Simulation summary

hexagonal DyCo(CN)₆ (dysprosium hexacyanocobaltate(III)) (P6₃/mmc) by r2SCAN -> mean on-site interatomic force constant (IFC) for Dy 257 N/m, mean on-site interatomic force constant (IFC) for Co 616 N/m, mean on-site interatomic force constant (IFC) for C 760 N/m, mean on-site interatomic force constant (IFC) for N 672 N/m
zinc-blende BP (F-43m) by r2SCAN -> mean on-site interatomic force constant (IFC) for B 318 N/m, mean on-site interatomic force constant (IFC) for P 371 N/m